Computed values

1. V11Ge8 (100) (Pnma, #62): PET-MAD adsorption energy of intact H2S from a machine-learned potential, with geometries optimized by the same potential -1.15 eV